Computed values

Compound	Symmetry	System	Method	Remark	Result
ordered WS1.75Se0.25	No. 156	+0.8% equibiaxial strain in (0001)	PET-OMat-S+D3(BJ) (machine-learned potential)	-	strain energy 1.884 meV/atom; average of the two in-plane principal stresses (tension taken as positive) 2.079 GPa
Ga6N5P	No. 8	+1.5% equibiaxial strain in (001)	PBEsol	-	strain energy 5.054 meV/atom; average of the two in-plane principal stresses (tension taken as positive) 4.275 GPa
high quartz (silicon dioxide)	-	-3% equibiaxial strain in (0001)	PBEsol	-	strain energy 11.40 meV/atom; average of the two in-plane principal stresses (tension taken as positive) -4.169 GPa
LiBiTi2O6	Pmm2	+2.4% uniaxial strain along [100]	SevenNet-0 (machine-learned potential)	-	strain energy 1.644 meV/atom; applied uniaxial stress (σ > 0 for tension) 1.961 GPa
Rb2Ca2AsSb	No. 99	+0.5% equibiaxial strain in (001)	PBEsol	-	strain energy 0.166 meV/atom; average of the two in-plane principal stresses (tension taken as positive) 0.173 GPa
Sr2HfTiO6	No. 123	(001) biaxial strain, ε_∥ = -2.4%, ε_⊥ = 0	PBEsol	doubtful	strain energy 23.32 meV/atom
WTiO4	No. 65	+3% equibiaxial strain in (010)	r2SCAN	doubtful	strain energy 35.77 meV/atom
PtBi2 (platinum dibismuthide)	No. 157	-1% equibiaxial strain in (0001)	PBE	doubtful	strain energy 1.722 meV/atom
KLiTe	No. 129	(001) biaxial strain, ε_∥ = +3%, ε_⊥ = 0	r2SCAN+D3(BJ)	-	strain energy 8.148 meV/atom; average of the two in-plane principal stresses (tension taken as positive) 1.410 GPa
Y2Sc2AlInN6	No. 10	-4.5% equibiaxial strain in (001)	PBEsol	-	strain energy 73.58 meV/atom; average of the two in-plane principal stresses (tension taken as positive) -22.95 GPa
MgZn2O3	Cm	-1.2% biaxial strain in the (100) plane	SevenNet-0 (machine-learned potential)	-	strain energy 1.954 meV/atom; average of the two in-plane principal stresses (tension taken as positive) -2.115 GPa
Sc3AlO6	No. 8	-0.8% uniaxial strain parallel to [010]	rigid-ion Morse (force field)	-	strain energy 0.575 meV/atom; applied uniaxial stress (σ > 0 for tension) -2.038 GPa
MgZn5O6	No. 156	+2% uniaxial strain parallel to [1-100]	PET-MAD-S 1.6 (machine-learned potential)	-	strain energy 1.686 meV/atom; applied uniaxial stress (σ > 0 for tension) 2.401 GPa
SiGe	P21/m	-1% biaxial strain in the (001) plane	GFN1-xTB (tight binding)	-	strain energy 2.219 meV/atom; average of the two in-plane principal stresses (tension taken as positive) -1.543 GPa
LaYAl2O6	No. 121	+0.8% equibiaxial strain in (001)	MACE-MPA-0 (machine-learned potential)	-	strain energy 1.358 meV/atom; average of the two in-plane principal stresses (tension taken as positive) 2.487 GPa
Cd2HgZnS4	No. 156	-2% uniaxial strain parallel to [11-20]	Stillinger-Weber (force field)	-	strain energy 2.989 meV/atom; applied uniaxial stress (σ > 0 for tension) -2.030 GPa
graphite (carbon)	No. 194	-0.8% equibiaxial strain in (0001)	rev-vdW-DF2	-	strain energy 4.561 meV/atom; average of the two in-plane principal stresses (tension taken as positive) -10.38 GPa
ordered In0.5Ga0.5Se	-	atomically thin sheet, ε_biax = +1% in plane	MACE-MPA-0 (machine-learned potential)	-	strain energy 1.621 meV/atom; average in-plane stress σ_2D (+ tensile, − compressive) 0.743 N/m
MnFe6Pt2Pd	No. 99	+0.5% uniaxial strain parallel to [001]	SevenNet-l3i5 (machine-learned potential)	doubtful: it relaxed to a cell whose proportions differ from the given one's by over 8%	strain energy 0.089 meV/atom; applied uniaxial stress (σ > 0 for tension) 0.333 GPa
Zn2NCl	No. 156	-1% equibiaxial strain in (0001)	PET-MAD-S 1.6+D3(BJ) (machine-learned potential)	-	strain energy 2.283 meV/atom; average of the two in-plane principal stresses (tension taken as positive) -2.317 GPa
YLuAl2O6	P-3m1	-2% biaxial strain in the (10-10) plane	MACE-MPA-0 (machine-learned potential)	-	strain energy 7.839 meV/atom; average of the two in-plane principal stresses (tension taken as positive) -5.387 GPa
Hf2SnSiO8	No. 119	+1.2% uniaxial strain parallel to [110]	PET-OMAD-S (machine-learned potential)	-	strain energy 0.688 meV/atom; applied uniaxial stress (σ > 0 for tension) 1.552 GPa
cubic STO	No. 221	-0.8% uniaxial strain parallel to [110]	PET-MAD-S 1.6 (machine-learned potential)	-	strain energy 0.675 meV/atom; applied uniaxial stress (σ > 0 for tension) -2.282 GPa
ordered Hf0.25Zr0.75O2	No. 21	(001) biaxial strain, ε_∥ = +2.25%, ε_⊥ = 0	MACE-MPA-0 (machine-learned potential)	-	strain energy 15.02 meV/atom; average of the two in-plane principal stresses (tension taken as positive) 6.970 GPa
InGaAl2N4	No. 8	-1.2% uniaxial strain parallel to [010]	SevenNet-l3i5 (machine-learned potential)	-	strain energy 1.310 meV/atom; applied uniaxial stress (σ > 0 for tension) -2.892 GPa
ordered GaAs0.8Sb0.2	No. 8	+1.5% uniaxial strain parallel to [010]	GFN1-xTB (tight binding)	-	strain energy 1.244 meV/atom; applied uniaxial stress (σ > 0 for tension) 1.038 GPa
cubic BaTiO3	Pm-3m	-1.2% biaxial strain in the (111) plane	PBE	-	strain energy 4.699 meV/atom; average of the two in-plane principal stresses (tension taken as positive) -4.562 GPa
ordered Zr0.5Ti0.5N	No. 166	-1.5% equibiaxial strain in (0001)	PET-OMAD-S (machine-learned potential)	-	strain energy 6.096 meV/atom; average of the two in-plane principal stresses (tension taken as positive) -6.320 GPa
In2AlN3	No. 156	-2% equibiaxial strain in (0001)	PBE	-	strain energy 10.64 meV/atom; average of the two in-plane principal stresses (tension taken as positive) -5.835 GPa
ordered Y5Ge1.5Si1.5	No. 189	-2.25% uniaxial strain parallel to [0001]	PBE	-	strain energy 4.571 meV/atom; applied uniaxial stress (σ > 0 for tension) -2.599 GPa
monoclinic cobalt monogermanide	No. 12	(001) biaxial strain, ε_∥ = +2.4%, ε_⊥ = 0	PET-OMAD-S (machine-learned potential)	-	strain energy 16.67 meV/atom; average of the two in-plane principal stresses (tension taken as positive) 8.151 GPa
ZrSnTe4	-	atomically thin sheet, uniaxially strained by +2.4% along a shortest lattice vector	PET-OMAD-S (machine-learned potential)	-	strain energy 2.495 meV/atom; 2D uniaxial stress σ (positive in tension) 0.680 N/m